{"compound": "Ni4Zn3Al", "space_group": "Im-3m", "method": "GGA-PBE", "ρ [g cm⁻³]": 7.86, "E_compound − E_competing phases [meV atom⁻¹]": 14, "cohesive energy [eV/atom]": 3.56, "DOS at the Fermi level [per eV per atom]": 0.60}
{"compound": "Lu3Pt3AlSi2", "space_group": "P-62m", "method": "r²SCAN", "ρ [g cm⁻³]": 12.54, "E_compound − E_competing phases [meV atom⁻¹]": 52, "cohesive energy [eV/atom]": 5.98, "DOS at the Fermi level [per eV per atom]": 0.37}
{"compound": "CsCu4Se3", "space_group": "P4/mmm", "method": "r2SCAN+rVV10", "ρ [g cm⁻³]": 6.30, "E_compound − E_competing phases [meV atom⁻¹]": 20, "cohesive energy [eV/atom]": 3.64, "DOS at the Fermi level [per eV per atom]": 0.42}
{"compound": "CdNpO4", "space_group": "Cmmm", "method": "r²SCAN", "ρ [g cm⁻³]": 8.15, "E_compound − E_competing phases [meV atom⁻¹]": -50, "cohesive energy [eV/atom]": 5.28}
{"compound": "MoReOs", "space_group": "Ama2", "method": "r²SCAN", "ρ [g cm⁻³]": 17.68, "E_compound − E_competing phases [meV atom⁻¹]": 163, "cohesive energy [eV/atom]": 7.00, "DOS at the Fermi level [per eV per atom]": 0.98}
{"compound": "Cs2TiI2Br4", "space_group": "I4/mmm", "method": "r2SCAN+rVV10", "ρ [g cm⁻³]": 4.52, "E_compound − E_competing phases [meV atom⁻¹]": 6, "cohesive energy [eV/atom]": 3.31}
{"compound": "Sr2MnWO6", "space_group": "P21/c", "method": "GGA-PBE", "ρ [g cm⁻³]": 6.45, "E_compound − E_competing phases [meV atom⁻¹]": 24, "cohesive energy [eV/atom]": 5.88, "observed": "Sr2MnWO6 (cubic, (NH4)3FeF6 type, Fm-3m): density = 6.59 g/cm³ (calculated from lattice constant)"}
{"compound": "MnPd3", "space_group": "Fm-3m", "method": "r²SCAN", "ρ [g cm⁻³]": 10.27, "E_compound − E_competing phases [meV atom⁻¹]": 69, "cohesive energy [eV/atom]": 4.18, "DOS at the Fermi level [per eV per atom]": 0.28}